DFT results

r2SCAN+rVV10 run on Cmce Bi2TeO6(010) on P31c Si3N4(10-10) finished: ideal work of separation (W_sep) = 3.81 J/m^2, d_min (film–substrate) = 1.62 Å, interface dipole Δ = -0.860 eV
r2SCAN+rVV10 run on orthorhombic AlInN2 (010) [wurtzite (10-10)] with an orthorhombic distrontium silicide (100) overlayer finished: ideal work of separation (W_sep) = 1.82 J/m^2, d_min (film–substrate) = 2.47 Å, interface dipole Δ = -1.92 eV
r2SCAN+rVV10 run on cubic lithium sulfide (110) with a cubic zinc selenide (110) overlayer, coincidence cell 2 finished: ideal work of separation (W_sep) = 0.372 J/m^2, d_min (film–substrate) = 2.38 Å, interface dipole Δ = 0.963 eV
r2SCAN+rVV10 run on P63/mmc Ti(0001) on Fm-3m LaS(100) finished: ideal work of separation (W_sep) = 2.05 J/m^2, d_min (film–substrate) = 2.49 Å, contact potential difference (CPD) = 2.79 eV
r2SCAN+rVV10 run on Fm-3m Cu(100) on Fm-3m HfC(100) finished: ideal work of separation (W_sep) = 2.48 J/m^2, d_min (film–substrate) = 1.99 Å, contact potential difference (CPD) = 0.535 eV
r2SCAN+rVV10 run on hexagonal boron nitride (0001) with a CaFe2O4-type strontium indate (100) overlayer finished: ideal work of separation (W_sep) = 0.648 J/m^2, d_min (film–substrate) = 1.49 Å, interface dipole Δ = -1.06 eV
r2SCAN+rVV10 run on cubic barium magnesium tungstate (110) with an orthorhombic lanthanum yttrium oxide (100) overlayer finished: ideal work of separation (W_sep) = 1.73 J/m^2, d_min (film–substrate) = 2.12 Å, interface dipole Δ = 0.231 eV
r2SCAN+rVV10 run on Fm-3m Co2FeGa(100) on Fm-3m Cu(100) finished: ideal work of separation (W_sep) = 3.23 J/m^2, d_min (film–substrate) = 2.32 Å, contact potential difference (CPD) = -0.371 eV
r2SCAN+rVV10 run on rhombohedral MgPdF6 (01-12) with a monoclinic molybdenum dioxide (10-1) overlayer (remark: this method failed a lab check: work of separation) finished: ideal work of separation (W_sep) = 1.34 J/m^2
r2SCAN+rVV10 run on hexagonal zinc oxide (0001)B with a trigonal magnesium bromide (0001) overlayer, coincidence cell 2 finished: ideal work of separation (W_sep) = 0.389 J/m^2, d_min (film–substrate) = 2.51 Å, interface dipole Δ = -0.410 eV
r2SCAN+rVV10 run on cubic K2Pt (111) with a fcc platinum (111) overlayer (remark: this method failed a lab check: work of separation) finished: ideal work of separation (W_sep) = 1.67 J/m^2
r2SCAN+rVV10 run on cubic gallium arsenide (100) with a tetragonal barium orthostannate (001) overlayer finished: ideal work of separation (W_sep) = 1.01 J/m^2, d_min (film–substrate) = 1.94 Å, interface dipole Δ = -3.25 eV
r2SCAN+rVV10 run on P-42m AgIn5Se8(001) on P4mm BaTiO3(100) finished: ideal work of separation (W_sep) = 0.609 J/m^2, d_min (film–substrate) = 2.25 Å, interface dipole Δ = -0.583 eV
r2SCAN+rVV10 run on I-4 Cu2ZnGeTe4(001) on Fm-3m Ba2MgWO6(100) finished: ideal work of separation (W_sep) = 1.06 J/m^2, d_min (film–substrate) = 1.82 Å, interface dipole Δ = 2.59 eV
r2SCAN+rVV10 run on cubic barium oxide (100) with an ε-GaSe (0001) overlayer finished: ideal work of separation (W_sep) = 0.300 J/m^2, d_min (film–substrate) = 3.54 Å, interface dipole Δ = 0.678 eV
r2SCAN+rVV10 run on cubic calcium fluoride (110) with an orthorhombic ZrGeTe4 (010) overlayer finished: ideal work of separation (W_sep) = 0.223 J/m^2, d_min (film–substrate) = 3.26 Å, interface dipole Δ = 0.329 eV